Computed values

Q: What does r²SCAN+rVV10 give for the reaction Si-O + CH3OH → Si-OCH3 + H-O of one molecule with one Si-O bond in amorphous SiOCN with 11 at.% H (Si$_{40}$O$_{40}$N$_{18}$C$_{10}$H$_{14}$ model) (site selected as typical, Si–O distance 1.62 Å, first shell of 2 O and 2 N for the attacked Si and 2 Si for the leaving O, Si–O–Si = 130°) (remark: barely checked against measurements; the glass is a bond-switching model; probably about 0.2 eV too low, to judge by coupled cluster on molecules)?
A: The transition state energy E$_{TS}$ (referenced to the free gas and pristine glass) is 2.44 eV and the activation energy E$_{a}$ from the lowest-energy pre-reaction state at the bond is 2.68 eV.

Q: What does r²SCAN+rVV10 give for the reaction Si-Si + H2S → Si-SH + H-Si of one molecule with one Si-Si bond in hydrogenated amorphous silicon (a-Si:H) containing 10% hydrogen (H$_{12}$Si$_{108}$ supercell) (at one reaction site screened for a low transition-state energy, with a 2.39 Å bond, first shell of attacked Si: 4 Si, of leaving Si: 4 Si at 94°, 120° and 124° from that bond) (remark: barely checked against measurements; a learned potential made the glass; other bonds change too; some cells of the glass have a lower form; probably about 0.2 eV too low, to judge by coupled cluster on molecules)?
A: The transition state energy E$_{TS}$ (referenced to the free gas and pristine glass) is 0.79 eV.

Task: estimate the rev-vdW-DF2 on r²SCAN+rVV10 geometries result for the reaction Si-O + H2 → Si-H + H-O of one molecule with one Si-O bond in densified amorphous SiO2 (at one 1.65 Å bond picked for a low product, with the attacked Si bonded to 4 O, and the leaving O to 2 Si at an angle of 124° to the bond) (remark: barely checked against measurements; the glass is a bond-switching model; probably about 0.2 eV too low, to judge by coupled cluster on molecules).
Answer: transition state energy E$_{TS}$ (referenced to the free gas and pristine glass) 2.12 eV and activation energy E$_{a}$ from the lowest-energy pre-reaction state at the bond 1.88 eV